{"compound": "Ti2Rh2Co3Ni", "space_group": "Fmmm", "system": "+1.2% uniaxial strain along [001]", "method": "DFT (r2SCAN)", "N(E) within ~0.2 eV of EF [states/eV per atom]": 0.903, "elastic strain energy [meV/atom]": 1.264, "applied uniaxial stress (σ > 0 for tension) [GPa]": 2.793}